Calculated properties

wurtzite AlN (#186), Al vacancy, charge 0, spin 3/2, about C3v symmetry, nucleus: N with 3 Al at 1.86 Å, 3.36 Å from the atom with the most spin; HSE06; ¹⁴N HFC principal value A_ii (lowest in magnitude): 1.60 MHz; intermediate-magnitude principal value of the ¹⁴N hyperfine tensor: 1.60 MHz; A(¹⁴N) principal value (largest in magnitude): 27.2 MHz; core polarisation term of the ¹⁴N isotropic HFCC: -8.70 MHz